DFT results

When a NaCa2Lu2AsS4(31-2) slab (space group #12) is calculated with r2SCAN, the surface energy σ is 0.54 J/m^2.

We ran anisotropic Eliashberg theory in r²SCAN on Sc3Zr4Tc16Al (space group #156) (spin-orbit: if heavy) and found that its r2SCAN superconducting critical temperature from the anisotropic Eliashberg equations with any spin–orbit coupling (SOC) correction applied is 15.5 K.

We ran r²SCAN+rVV10 on TlYTe4 (space group P4/nbm) and found that its volumetric mass density is 6.76 g/cm^3, its decomposition energy (negative if stable) is 8 meV/atom and its cohesive energy of the solid is 3.61 eV per atom.

When the (112) surface of scheelite SrWO4 (space group I41/a) is calculated with r2SCAN, the surface energy σ is 0.64 J/m^2.

We ran rev-vdW-DF2 on AlSiTe3 (space group #148) and found that its volumetric mass density is 5.03 g/cm^3 and its decomposition energy (negative if stable) is -35 meV/atom.

When In2Ge3SiS2 (space group P3m1) is calculated with r²SCAN+rVV10, the volumetric mass density is 4.63 g/cm^3, the decomposition energy (negative if stable) is 18 meV/atom and the cohesive energy of the solid is 3.90 eV per atom.

We ran r2SCAN on MgGa (space group #136) and found that its E_f is 0.00 eV per atom. When MgGa (I41/a) is measured, the formation enthalpy is -26 kJ/mol (referred to solid Mg and solid Ga).

When BiPtO (space group #129) is calculated with r2SCAN, the mean atomic volume is 18.2 Å^3/atom.

When SrC2 (strontium carbide) (space group #64) is calculated with HSE06+D3, the calculated electronic band gap is 2.90 eV.

We ran PBEsol, with the gap widened to HSE06's on AgAlSeS (space group #9) and found that its electronic dielectric constant with a scissor shift to the HSE06 band gap is 5.5 and its static dielectric constant with the band gap corrected to the HSE06 value is 8.1.

When Na6CuIn7Se14 (space group #146) is calculated with r2SCAN, the bulk modulus B is 35 GPa.

When BeGeS2Cl2 (space group #122) is calculated with r2SCAN, the net magnetization is 0.00 μB per atom.

We ran r2SCAN on double perovskite La2MgGeO6 and found that its mean atomic volume is 11.7 Å^3/atom.

We ran r2SCAN on the (001) surface of Nb2MoSe (space group P4/nmm) and found that its WF is 3.92 eV.

When In2SeS2 (space group #109) is calculated with r²SCAN's bands fitted to HSE06's (with spin-orbit coupling), the Eg used (HSE06+SOC) is 2.64 eV.

We ran perturbation theory (r²SCAN+U) on Tl2Ni2O7 (space group Fd-3m) (temperature: 900, bands: hse06, carriers: electrons, doping: 19) and found that its AMSET input high-frequency relative permittivity is 11.7.

We ran isotropic Eliashberg theory in r²SCAN on ScZr3MoTc7 (space group #8) and found that its Tc (isotropic Migdal–Eliashberg) is 15.5 K.

We ran HSE06+D3 on GaPHI (space group #156) and found that its calculated minimum vertical gap between the valence and conduction bands is 1.48 eV, its bandgap calculated with spin–orbit coupling (SOC) is 1.12 eV, its volumetric mass density is 4.30 g/cm^3 and its decomposition energy (negative if stable) is 48 meV/atom.

We ran r2SCAN on Y4BiO4Te (space group #123) and found that its E_f is -3.10 eV per atom.

We ran G0W0@r²SCAN on α-Ta5Si3 (space group I4/mcm) (start: r²SCAN) and found that its inelastic lifetime τ of 2 eV electrons in the G0W0 approximation is 10.1 fs, its single-shot GW inelastic MFP of excited electrons at 2 eV is 2.9 nm, its hot-hole lifetime at 2 eV (G0W0) is 15.1 fs, its hole λ_inel (2 eV, G₀W₀) is 2.8 nm and its single-shot GW inelastic MFP of excited electrons at 5 eV is 0.7 nm.

When Bi5Ir2O12 (space group C2/m) is calculated with r2SCAN, the mean atomic volume is 14.5 Å^3/atom.

We ran an independent-particle absorption spectrum (r²SCAN+rVV10, shifted to HSE06's gap) on Rb3KTe4 (space group #55) and found that its calculated absorption onset offset E_onset − Eg is 0.42 eV, its birefringence value (Δn) at λ = 589 nm is 0.842 and its n(589 nm) is 2.54.

When GaPSe4 (space group #82) is calculated with TASK, the calculated electronic band gap is 2.44 eV.

We ran HSE06 on K2NaAgAl4S8 (space group #14) and found that its calculated minimum vertical gap between the valence and conduction bands is 3.90 eV.

We ran r2SCAN on K2Pt2Ge (space group #71) and found that its bulk modulus B is 55 GPa.

When RbZnIn2P3 (space group #40) is calculated with r2SCAN, the net magnetization is 0.00 μB per atom.

We ran r2SCAN on MgCo (space group #227) and found that its net magnetization is 0.80 μB per atom.

When YBi6S4 (space group #166) is calculated with r2SCAN, the volumetric mass density is 7.28 g/cm^3, the decomposition energy (negative if stable) is 149 meV/atom, the cohesive energy of the solid is 3.25 eV per atom and the density of states at the Fermi energy is 0.44 per eV per atom.

We ran r2SCAN on BaLa4O6 (space group #12) and found that its reflectance contrast between polarisations at 633 nm is 40 points, its imaginary part of the interband dielectric function averaged over 800–2500 nm is 7.9, its average C_abs/V of a small sphere in water (λ = 700–1350 nm) is 25.6 μm² per μm³ and its average C_abs/V of a small sphere in water (λ = 400–700 nm) is 13.2 μm² per μm³.

We ran r²SCAN+U on RhVO4 (rhodium vanadate) (space group #35) and found that its shear elastic modulus is 71 GPa and its Young's modulus is 193 GPa.

When MgPtSi (space group #62) is calculated with r2SCAN, the ωp,mid/ωp,max (principal values) is 0.94, the solar absorptivity of a planar surface is 36 %, the visible light transmission (VLT) at 10 nm film thickness is 32 %, the −Re(ε)/Im(ε) at a wavelength of 633 nm is 0.60, the reflectance at 633 nm is 66 % and the reflectance contrast between polarisations at 633 nm is 11 points.

We ran r2SCAN on Al2Ti2GeO9 (space group #15) and found that its calculated electronic band gap is 3.17 eV.